| Crystal | Space group | Case | Functional | Remark | Result |
|---|---|---|---|---|---|
| Nb5Se4 (niobium selenide) | No. 87 | - | GFN1-xTB (tight binding) | - | density of states within about 0.4 eV of the Fermi level 1.429 states/eV per atom |
| cubic BaFeO3 | Pm-3m | K substituting for Ba, 1 in 8 | DFT-PBEsol | - | density of states within about 0.4 eV of the Fermi level 0.259 states/eV per atom; net spin moment of the cell 28.3 μB; largest spin moment on one atom 2.757 μB |
| Ti5GeSi2 | No. 40 | neutral germanium-site vacancy, supercell size: 32 atoms | hybrid DFT (HSE06) | - | density of states within about 0.4 eV of the Fermi level 0.509 states/eV per atom |
| Ta-Mo compound Ta2Mo5 | No. 166 | neutral molybdenum-site vacancy (next to 10 Mo and 4 Ta), supercell size: 28 atoms | MS-PBEl | - | density of states within about 0.4 eV of the Fermi level 0.597 states/eV per atom |
| La2Mn3RhP4 (lanthanum manganese rhodium phosphide) | No. 115 | copper atom occupying a manganese lattice site (site 3 of 3), substitution level 1/9 | r2SCAN+rVV10 | doubtful: the cells may be in different spin or electronic states, so their differences needn't come from the stated change | density of states within about 0.4 eV of the Fermi level 0.598 states/eV per atom; net spin moment of the cell 28.54 μB |
| Ta-Ir compound Ta8Ir | No. 139 | neutral tantalum-site vacancy (14-fold site), supercell size: 27 atoms | hybrid DFT (HSE06) | - | density of states within about 0.4 eV of the Fermi level 0.793 states/eV per atom |
| TaRuCu2 | I4/mmm | - | HISS | - | density of states within about 0.4 eV of the Fermi level 0.278 states/eV per atom |
| Sc-Ru-Rh compound Sc5Ru4Rh | No. 123 | niobium atom occupying a scandium lattice site (site 2 of 3), substitution level 1/20 | DFT (r2SCAN) | - | density of states within about 0.4 eV of the Fermi level 0.651 states/eV per atom |
| Zr2CuSi4 (zirconium copper silicide) | No. 63 | - | HSEsol | - | density of states within about 0.4 eV of the Fermi level 0.217 states/eV per atom |
| Ti-Ni compound Ti2Ni | No. 227 | scandium atom occupying a titanium lattice site (6-fold site), substitution level 1/16 | DFT (r2SCAN) | - | density of states within about 0.4 eV of the Fermi level 1.145 states/eV per atom |
| SrVO2H | No. 123 | manganese atom occupying a vanadium lattice site, substitution level 1/8 | r2SCAN-L | - | density of states within about 0.4 eV of the Fermi level 0.302 states/eV per atom; spin polarisation near the Fermi level 87.79 %; net spin moment of the cell 17.99 μB; largest spin moment on one atom 3.694 μB |
| Cu-Pd-Ag compound CuPd7Ag10 | No. 2 | pair in the close arrangement | hybrid DFT (HSE06) | - | density of states within about 0.4 eV of the Fermi level 0.223 states/eV per atom |
| Zr-Co-Au compound Zr3Co2Au | No. 123 | - | DFT (r2SCAN) | - | density of states within about 0.4 eV of the Fermi level 0.692 states/eV per atom; spin polarisation near the Fermi level 31.89 %; largest spin moment on one atom 1.371 μB |
| Ba-Bi compound Ba2Bi | No. 139 | neutral barium-site vacancy (8-fold site), supercell size: 30 atoms | DFT-PBEsol | - | density of states within about 0.4 eV of the Fermi level 0.586 states/eV per atom |
| InSnSb (indium tin antimonide) | No. 156 | gallium atom occupying a tin lattice site, 25% Ga-doped | DFT (r2SCAN) | - | density of states within about 0.4 eV of the Fermi level 0.355 states/eV per atom |
| AgCrTeF2 | No. 10 | - | hybrid DFT (HSE06) | - | density of states within about 0.4 eV of the Fermi level 0.140 states/eV per atom; spin polarisation near the Fermi level 42.24 %; largest spin moment on one atom 2.993 μB |
| titanium aluminium carbide 312 | No. 194 | gold atom occupying an aluminum lattice site, 12.5% Au-doped | optPBE-vdW | - | density of states within about 0.4 eV of the Fermi level 0.383 states/eV per atom |
| Ti3Nb3Ge4 | C2 | Sn substituting for Ge (site 2 of 3), 1 in 12 | DFT-PBEsol | - | density of states within about 0.4 eV of the Fermi level 0.465 states/eV per atom |
| Y8C3NS4 | No. 166 | - | DFT-PBEsol | - | density of states within about 0.4 eV of the Fermi level 0.145 states/eV per atom |
| Mo-Pd-Al compound MoPd6Al | No. 123 | lead atom occupying a molybdenum lattice site, substitution level 1/4 | r2SCAN+SOC | - | density of states within about 0.4 eV of the Fermi level 0.513 states/eV per atom; net spin moment of the cell 2.978 μB; largest spin moment on one atom 1.138 μB; largest orbital moment on one atom, in size 0.022 μB |
| Pd-Ga-Al compound PdGa4Al | No. 140 | - | hybrid DFT (HSE06) | - | density of states within about 0.4 eV of the Fermi level 0.189 states/eV per atom |
| Mg-Rh-Al compound MgRh2Al | No. 225 | neutral oxygen interstitial, supercell size: 32 atoms | DFT (LDA) | - | density of states within about 0.4 eV of the Fermi level 0.299 states/eV per atom |
| ScPtPdIn | F-43m | Cd substituting for In, 1 in 8 | HSEsol | - | density of states within about 0.4 eV of the Fermi level 0.378 states/eV per atom |
| Hf4Ti2CN5 | No. 156 | neutral carbon-site vacancy, supercell size: 48 atoms | DFT (r2SCAN) | - | density of states within about 0.4 eV of the Fermi level 0.326 states/eV per atom |
| La-Ni-Ga compound La4NiGa3 | No. 25 | yttrium atom occupying a lanthanum lattice site (9-fold site), substitution level 1/16 | DFT (r2SCAN) | - | density of states within about 0.4 eV of the Fermi level 0.892 states/eV per atom |
| ZrCo6Ge6 (zirconium cobalt germanide) | No. 71 | - | vdW-DF3-opt1 | - | density of states within about 0.4 eV of the Fermi level 0.714 states/eV per atom |
| Ba2Pt4Ga3Sb (barium platinum gallium antimonide) | No. 21 | - | rMS-RPBEl | - | density of states within about 0.4 eV of the Fermi level 0.413 states/eV per atom |
| Sr3InO (strontium indium oxide) | No. 51 | neutral strontium-site vacancy (9-fold site), supercell size: 30 atoms | DFT-PBEsol | - | density of states within about 0.4 eV of the Fermi level 0.545 states/eV per atom |
| Ba2AgGa4Ge3 (barium silver gallium germanide) | No. 21 | - | DFT (r2SCAN) | - | density of states within about 0.4 eV of the Fermi level 0.325 states/eV per atom |
| TiIrCoAl | F-43m | Ru substituting for Ir, 1 in 8 | DFT-PBEsol | - | density of states within about 0.4 eV of the Fermi level 0.484 states/eV per atom; spin polarisation near the Fermi level 44.62 %; net spin moment of the cell 6.976 μB; largest spin moment on one atom 0.884 μB |
| Sc3SiS2 | No. 12 | - | OFR2 | - | density of states within about 0.4 eV of the Fermi level 0.323 states/eV per atom |
| Mg-Y-Pt compound MgYPt2 | No. 225 | neutral antisite yttrium on the platinum sublattice, supercell size: 32 atoms | AM05 | - | density of states within about 0.4 eV of the Fermi level 0.477 states/eV per atom |